Simulation summary

compound; symmetry; case; theory; remark; result
Ge2SiC; P-4m2; Si(C)⁰ defect, supercell of 32 atoms; WC; -; density of states within about 0.4 eV of the Fermi level 0.062 states/eV per atom
Pt2Ta2S6TeSe; -; 2D form; PBEsol; -; "density of states within about 0.4 eV of the Fermi level 0.427 states/eV per atom; energy of mixing from TaPtS3Se and TaPtS3Te as such sheets -0.789 meV/atom"
BeGeCTe; I212121; with +3% equibiaxial strain parallel to (010) in the ordered crystal's frame; LDA; doubtful: the average over energy may be far from the value at the Fermi level itself, and can even change the other way; density of states within about 0.4 eV of the Fermi level 0.190 states/eV per atom
SnGe7; Pmm2; As substituting for Sn, 1 in 4; GFN1-xTB (tight binding); -; density of states within about 0.4 eV of the Fermi level 0.150 states/eV per atom
W2C; P-31m; B substituting for C (site 1 of 2), 1 in 9; SCAN; -; density of states within about 0.4 eV of the Fermi level 0.509 states/eV per atom
NiPt3Si4; Cmc21; -; r2SCAN; -; density of states within about 0.4 eV of the Fermi level 0.240 states/eV per atom
SnGe; F-43m; neutral F interstitial, 32-atom cell; PBE; doubtful; density of states within about 0.4 eV of the Fermi level 0.131 states/eV per atom
Al2NiRu; P4/mmm; Pd(Ru) defect, Pd doping level: 12.5%; PBEsol; -; density of states within about 0.4 eV of the Fermi level 0.323 states/eV per atom